Simulation summary

When AgGa2Si2As5 (No. 5) is calculated with r2SCAN, the formation energy is -0.20 eV per atom.
We ran HSE06 on Ca2Pt3O8 (No. 166) and found that its formation energy is -1.41 eV per atom.
When Be5Si2N6 (No. 5) is calculated with HSE06, the formation energy is -1.22 eV per atom.
We ran r2SCAN+rVV10 on LiNbO2 (No. 194) and found that its formation energy is -2.67 eV per atom.
When Ba2WO5 (No. 29) is calculated with r2SCAN, the formation energy is -2.86 eV per atom.
We ran r2SCAN on Cs5Ag2PO4 (No. 111) and found that its formation energy is -1.44 eV per atom.
We ran r2SCAN on TbGaAl (No. 187) and found that its formation energy is -0.67 eV per atom.
When Sc3Te4 (No. 160) is calculated with r2SCAN+rVV10, the formation energy is -1.37 eV per atom.
We ran r2SCAN on Pd5Cu5B2 (No. 216) and found that its formation energy is -0.16 eV per atom.
We ran r2SCAN on BaMg2Si2O7 (C2/c) and found that its formation energy is -3.15 eV per atom.
When YRhC (No. 131) is calculated with r2SCAN, the formation energy is -0.53 eV per atom.
We ran r2SCAN+rVV10 on Na2InAlSn4 (No. 9) and found that its formation energy is -0.18 eV per atom.
We ran r2SCAN on LiCu2VSe4 (No. 111) and found that its formation energy is -0.70 eV per atom.
When Cu15Si4 (No. 220) is calculated with r2SCAN, the formation energy is -0.08 eV per atom.
When Al6C3N2 (No. 166) is calculated with r2SCAN+rVV10, the formation energy is -0.66 eV per atom.
We ran r2SCAN+rVV10 on Cs2HgGeTe4 (Fddd) and found that its formation energy is -0.61 eV per atom.
When Ba3InN3 (No. 176) is calculated with r2SCAN, the formation energy is -0.51 eV per atom.
We ran r2SCAN on Cu4Mg2HfTiO8 (No. 5) and found that its formation energy is -2.25 eV per atom.
When KBa11Ru3OsH24O3F (No. 6) is calculated with r2SCAN, the formation energy is -1.01 eV per atom.
We ran r2SCAN+U on SnWO4 (P2/c) and found that its formation energy is -1.92 eV per atom. Measurements on SnWO4 (phase not stated) find a formation enthalpy of -1163 kJ/mol (298 K).
When Fe2Sn3Sb (No. 42) is calculated with r2SCAN, the formation energy is 0.15 eV per atom.
When RbPbF3 (No. 161) is calculated with r2SCAN, the formation energy is -2.69 eV per atom.
We ran r2SCAN on B-Ta2O5 (C2/c) and found that its formation energy is -3.09 eV per atom. In experiments on Ta2O5 (phase not stated), the formation enthalpy is -2100 kJ/mol (298 K).
When PbBi3 (No. 12) is calculated with r2SCAN+rVV10, the formation energy is 0.04 eV per atom.